Computed values

crystal; space group; functional; result
RbAg₂AsS₄; #23; r2SCAN+rVV10; "DOS effective mass md* of the conduction band 0.59 mₑ; conduction-band effective DOS at 300 K 1.1e+19 cm^-3; CB1–CB2 separation 1.61 eV; effective mass of a hole (m*h) 0.50 mₑ; hole DOS mass mdh 0.50 mₑ; valence-band effective DOS at 300 K 8.9e+18 cm^-3"
Y₂Ni₃PdSi₄; #115; r2SCAN; calculated Eg 0.00 eV
Ta2RuPt6; C2/m; r2SCAN; "plasma energy 3.64 eV; root mean square (RMS) electron velocity on the Fermi surface 3.77 ×10⁵ m/s; ρλ 15.2 ×10⁻¹⁶ Ω m²; minimum plasma energy ħω_p 3.37 eV; maximum plasma frequency 3.84 eV; electrical resistivity times electron mean free path (ρ·λ) for transport along the best axis 14.0 ×10⁻¹⁶ Ω m²"
Ti₂VGa; #123; r2SCAN; "electron occupation of the 3d subshell per titanium atom 2.9; Ti 3d-band center vs. EF (occupied states) -1.57 eV; electron occupation of the 3d subshell per vanadium atom 3.9; V 3d-band center vs. EF (occupied states) -1.63 eV; electron occupation of the 4s subshell per gallium atom 1.2; Ga 4s-band center vs. EF (occupied states) -6.90 eV"